{"compound": "amorphous Si36O75H6 cell representing SiO2 with one OH per six silicon atoms", "system": "reaction Si-O + HF → Si-F + H-O of one molecule with one Si-O bond, at one 1.62 Å bond picked for a low product, with the attacked Si bonded to 4 O, and the leaving O to 2 Si at an angle of 138° to the bond", "method": "r2SCAN on r2SCAN+rVV10 geometries", "remark": "barely checked against measurements; the glass is a bond-switching model; probably about 0.2 eV too low, to judge by coupled cluster on molecules", "transition-state energy (relative to the free gas and the empty glass) [eV]": 0.92, "activation barrier (from the molecule's lowest state beside the bond) [eV]": 1.34}
{"compound": "CrB4", "space_group": "Immm", "system": "r2SCAN structure, axes a < b < c", "method": "LAK + Boltzmann transport with a constant mean free path", "remark": "the same calculation in r2SCAN missed its lab check; the lattice has imaginary phonons at 295 K in one or more functionals; so anisotropic that a polycrystal's value can lie far from the mean", "ordinary weak-field Hall coefficient at 295 K (negative if electron-like) (field along a) [×10⁻¹⁰ m³/C]": 7.93, "ordinary weak-field Hall coefficient at 295 K (negative if electron-like) (field along b) [×10⁻¹⁰ m³/C]": -9.35, "ordinary weak-field Hall coefficient at 295 K (negative if electron-like) (field along c) [×10⁻¹⁰ m³/C]": -23.4, "ordinary weak-field Hall coefficient at 295 K (negative if electron-like) (averaged over directions) [×10⁻¹⁰ m³/C]": -8.28}
{"compound": "InGaZnO4 (amorphous, low density, 5.53 g/cm³)", "system": "In atom (with a share of the trapped electrons; neighbours O at 2.15, 2.15, 2.27 and 2.45 Å; nearest metal In at 2.97 Å; 3.25 Å from the defect) at interstitial H (charge -1; as a hydroxyl; nearest metals Ga at 2.4 Å, In at 2.6 Å, In at 2.7 Å, Ga at 2.7 Å and Ga at 2.9 Å)", "method": "r2SCAN ΔSCF", "remark": "not checked against measurements; a learned potential made the glass; metals trap two of the electrons, and in HSE06 such forms are almost never as stable as charge +1; without the cell's charged background, about 0.2 eV higher per unit of positive charge", "core-level In 3d binding-energy shift (relative to its element's mean in the defect-free film) [eV]": -0.58}
{"compound": "gas-phase reaction Pt(CO)3(PEt3) → Pt(CO)2(PEt3) + CO", "method": "a collision-limit estimate on CCSD(T)//PBE0-D3(BJ)", "remark": "not checked against measurements; at the collision or kT/h limit", "log10 of an upper bound on the high-pressure rate constant in s⁻¹ (300 °C)": 13.1, "log10 of an upper bound on the high-pressure rate constant in s⁻¹ (400 °C)": 13.1}
{"compound": "amorphous In-Ga-Zn oxide (In:Ga:Zn = 1:3:6)", "system": "O atom (bonded to 1 In, 1 Ga and 2 Zn at 1.87 to 2.22 Å), defect-free, quenched sample 4", "method": "r2SCAN with semicore states", "remark": "such values missed their lab check; a learned potential made the glass", "quadrupole coupling C_Q of ¹⁷O [MHz]": 2.15}
{"compound": "polar o-phase (Pca21) Hf0.5Zr0.5O2 (100) film with 2 layers of metal ions and vacuum on both sides", "system": "polar axis c, Hf and Zr in alternate planes, with 2 × (O replaced by 2 F) on each face per 26 Å² cell", "method": "HSE06 on r2SCAN+rVV10 geometries", "remark": "not checked against measurements; the k-mesh can miss a band edge", "electron affinity (from the bulk band edge, polarization's positive face) [eV]": 4.93, "electron affinity (from the bulk band edge, polarization's negative face) [eV]": 4.88}
{"compound": "anatase TiO2", "system": "Zn interstitial (Zn_i)", "method": "DD-RSH-CAM", "remark": "a lower state may be missing; a further charge may be stable; this method missed its lab check", "highest stable charge [e]": 2, "lowest stable charge [e]": 0.00}
{"compound": "monoclinic ZrO2", "space_group": "P21/c", "system": "Mo on Zr's site, net spin 2 μB at charge 0 and 3 μB at charge -1", "method": "HISS", "remark": "this method missed its lab check", "transition level above valence band (0/-1) [eV]": 4.32, "transition level below conduction band (0/-1) [eV]": 1.82}
{"compound": "reaction Rh(acac)(cod)* → Rh(cod)* + acac* on Rh(111) precovered with 10.2 H per nm²", "system": "1.57 nm² cell, acac: acetylacetonate, cod: 1,5-cyclooctadiene", "method": "rev-vdW-DF2", "remark": "this method missed its lab check on clean surfaces' barriers; any barrier to entering the layer is left out; DFT didn't follow the whole path", "energy of the transition state relative to the gas-phase reactant [eV]": -1.97}
{"compound": "polar o-phase ZrO2 with Si replacing 6.25% of the cations plane by plane, in adjacent cation planes normal to its b axis", "system": "stress-free, Zr30Si2O64 cell, single domain, axis 1 the long one and 3 along the polarization as counted from fluorite", "method": "LDA", "remark": "not checked against measurements", "piezoelectric constant e33 [C/m²]": -2.51, "piezoelectric constant e31 [C/m²]": -1.41, "piezoelectric constant e32 [C/m²]": -1.95, "piezoelectric constant e15 [C/m²]": -0.14, "piezoelectric constant e24 [C/m²]": 0.95}
{"compound": "zincblende BP", "system": "As substitutional on B (As_B), charge +1, 1 unpaired electron, no free-carrier scattering, 1e20 defects/cm³, 300 K, relaxation-time approximation", "method": "HSE06 (partly with r2SCAN force constants) + T-matrix and Boltzmann transport", "remark": "the same calculation in r2SCAN missed its lab check on dopants that give free carriers; leaves out scattering by the defect's spin or reorientation; from a small supercell, whose images affect the defect strongly", "phonon frequency (below which 50% of the heat is carried) [THz]": 3.7, "phonon mean free path (below which 50% of the heat is carried) [nm]": 170}
{"compound": "single adatom of Ru on Mo(110) with one quarter of its top-layer sites taken by Pd", "method": "r2SCAN+rVV10", "remark": "not checked against measurements; the added element's arrangement is assumed", "hopping diffusion barrier in the easiest direction [eV]": 1.249, "barrier for exchange with a surface atom [eV]": 0.924}
{"compound": "gaseous C2H6", "system": "name: ethane", "method": "ωB97X-D3(BJ)", "Hirshfeld charge on each CH3 group [e]": 0.00}
{"compound": "gas-phase ion-pair formation e⁻ + HfCl4(NCMe) → HfCl3(NCMe)⁺ + Cl⁻ + e⁻", "system": "NCMe: acetonitrile", "method": "B2GP-PLYP-D3(BJ)//ωB97X-D3(BJ)", "remark": "not checked against measurements", "thermochemical threshold energy at 0 K [eV]": 7.07}
{"compound": "bare TiN(100)", "system": "bis(ethylbenzene)molybdenum adsorbed on a full inhibitor layer of butylphosphonic acid (bound by BuPO3H2 → PC4H10O3* + ½ H2; 5.6 per nm²), less one molecule per cell,, 1.78 nm² cell, gas at 10 Pa", "method": "transition-state theory on r2SCAN+rVV10", "remark": "not checked against measurements; its electronic state is in doubt; with estimated vibrations", "log10 of the equilibrium fractional coverage by the intact molecule, ignoring reactions (250 °C)": -9.8}
{"compound": "β-Si3N4(0001) with 6.0 NH2 and 6.0 NH per nm²", "system": "band of the bend of NH bonded to two Si (the highest in wavenumber of 3 such; one mode per cell) at the reacting site after the step N-H* + SiMe2(NMe2)2 → N-SiMe2(NMe2)* + HNMe2, 1.5 nm² cell", "method": "r2SCAN+rVV10", "remark": "the product may have lower forms", "share of the named motion in the band [%]": 79}
{"compound": "polar Pca2₁ phase of HfO2 with 6.25 cat.% Mg and compensating vacancies on 3.12% of O sites", "system": "(111) film at +2% biaxial strain, one quasi-random Hf30Mg2O62 cell, single domain, axis 1 the long one and 3 along the polarization as counted from fluorite", "method": "r²SCAN", "remark": "not checked against measurements", "piezoelectric constant e33 [C/m²]": -0.81, "piezoelectric constant e31 [C/m²]": -1.64, "piezoelectric constant e32 [C/m²]": -1.25, "piezoelectric constant e15 [C/m²]": -0.09, "piezoelectric constant e24 [C/m²]": 0.70}
{"compound": "otherwise H-covered Si(001)-2×1 with rebonded SB steps", "system": "reaction SiH3CH3(g) → SiH2CH3* + H* (dissociative adsorption) at two neighbouring rebonded atoms at a step's foot (bare Si and bare Si), 4.73 nm² cell", "method": "RPBE//r2SCAN+rVV10", "remark": "not checked against measurements", "adsorption energy before reaction (negative if bound) [eV]": 0.11, "reaction energy (from the separated reactants to the product) [eV]": -2.02}
{"compound": "amorphous In-Ga-Zn oxide (In:Ga:Zn = 2:2:1)", "system": "O atom (bonded to 1 In, 1 Ga and 1 Zn; 3.30 Å from the defect) at interstitial H (charge +1; as a hydroxyl; nearest metals Ga at 2.4 Å, In at 2.5 Å, Ga at 2.7 Å, Ga at 2.8 Å and In at 3.2 Å)", "method": "LAK on r2SCAN geometries", "remark": "such values missed their lab check; a learned potential made the glass", "quadrupole coupling C_Q of ¹⁷O [MHz]": 4.96}
{"compound": "HfN", "space_group": "Fm-3m", "system": "randomly distributed W_Hf substitutional defects, 2.9 per 100 lattice sites, or 6% of the Hf sites, atoms at rest, averaged over directions", "method": "LDA + Kubo-Greenwood on PBEsol geometries", "remark": "not checked against measurements", "residual resistivity [μΩ cm]": 21.0, "residual resistivity per defect concentration [μΩ cm per % of sites]": 7.3}
{"compound": "Al(N(CH3)2)2Cp adsorbed on Al-terminated θ-CuAl2(001)", "method": "detailed balance with unit sticking on rev-vdW-DF2", "remark": "this method missed its lab check on binding energies", "log10 of the desorption rate constant in s⁻¹ (200 °C)": -6.3, "log10 of the desorption rate constant in s⁻¹ (300 °C)": -1.7, "log10 of the desorption rate constant in s⁻¹ (400 °C)": 1.5}
{"compound": "5-layer stack of WS2 in AbA BcB CbC AcA CbC stacking", "system": "sites lettered from the bottom, anions in capitals", "method": "optB86b-vdW", "remark": "not checked against measurements", "spacing between the facing atomic planes of layers 1 and 2 (from the bottom) [Å]": 3.067, "spacing between the facing atomic planes of layers 2 and 3 (from the bottom) [Å]": 3.074, "spacing between the facing atomic planes of layers 3 and 4 (from the bottom) [Å]": 3.066, "spacing between the facing atomic planes of layers 4 and 5 (from the bottom) [Å]": 3.068}
{"compound": "amorphous In-Zn-O with In:Zn = 1:3", "system": "H atom (of a hydroxyl; nearest O at 0.966 and 2.13 Å; its O has Zn at 1.96 Å (which has 4 O), In at 2.13 Å (6 O)) at interstitial H (charge -1; as a hydroxyl; nearest metals Zn at 2.4 Å, In at 2.5 Å, Zn at 2.6 Å, In at 2.6 Å and Zn at 2.8 Å)", "method": "r²SCAN", "remark": "such values missed their lab check, which had only other elements; a learned potential made the glass; metals trap two of the electrons, and in HSE06 such forms are almost never as stable as charge +1; includes a lasting rearrangement of the glass", "quadrupole coupling C_Q of ²H [MHz]": 0.295, "field-gradient asymmetry η": 0.06}
{"compound": "gaseous Al(OiPr)2⁻", "system": "singlet, anion of: diisopropoxoaluminium", "method": "ωB97X-D3(BJ)", "shortest Al-O distance (center to ligand) [Å]": 1.786, "longest Al-O distance (center to ligand) [Å]": 1.808, "O-Al-O angle [degrees]": 98}